Crystal & Symmetry & System & measured & Functional & Result \\
\hline
Ti4NbS5Se5 & P3m1, trigonal & - & - & r²SCAN & density of electronic states g(E) within roughly 0.4 eV on either side of the Fermi level 0.350 states/eV per atom \\
ThCr2Si2-type LaNi2As2 & - & biaxially strained by +0.75% in the (001) plane & - & r²SCAN & perpendicular strain ε_⊥ along the (001) normal -1.630 % \\
Na2Ag2TiSe4 & C222, orthorhombic & - & - & DD-r²SCANH+SOC & computed E_gap 2.42 eV \\
MgIrZn & Imma, orthorhombic & - & - & r²SCAN & electrical resistivity at 300 K 19.3 μΩ-cm \\
hcp Ar & P63/mmc & at 2 GPa & - & PBEsol+D3(BJ) & atomic volume 27.6 Å³ per atom \\
Hf4P & Pm-3m, cubic & - & - & MS-PBEl & atomic volume 22.4 Å³ per atom \\
Ta2TiMoSi4 & Pmm2 & - & - & GGA-PBEsol & bulk modulus B 185 GPa \\
alpha-V2O5 & Pmmn, orthorhombic & biaxially strained by -1.5% in the (100) plane & unstrained V2O5 (Pmmn): static permittivity = 14 & r²SCAN & static dielectric constant ε_0 17.6 \\
Au3VSe4 & P-43m & +1.5% biaxial strain in the (110) plane, other dimensions held & - & HSE & average distance from each atom to its closest neighbor 2.454 angstrom; distance from selenium to the closest atom in its first coordination shell 2.383 angstrom; longest center-to-vertex distance in the Se coordination polyhedron 2.577 angstrom \\
LaCuIn & P63/mmc, hexagonal & - & - & HSE & E_f -0.41 eV atom⁻¹ \\
GaAl2As3 & P3m1 & +2% biaxial strain in the (10-10) plane, other dimensions held & - & WC & computed lowest direct bandgap 0.760 eV \\
WNi6Zn & P4/mmm, tetragonal & biaxially strained by -1% in the (001) plane & - & r²SCAN & atomic volume 11.2 Å³ per atom \\